Simulation summary

Compound; Space group; System; Theory; Result
Ga2BN2P; Imm2, No. 44; uniaxial [001] strain of -1%; N12; "E_strain 0.896 meV atom⁻¹; uniaxial stress (+ tensile, − compressive) -2.422 GPa"
Sb2SO6; C2/c, No. 15; ε_biax = -0.75% in the (010) plane; DFT-PBEsol; "E_strain 0.339 meV atom⁻¹; mean in-plane stress σ∥ (positive = tensile) -0.550 GPa"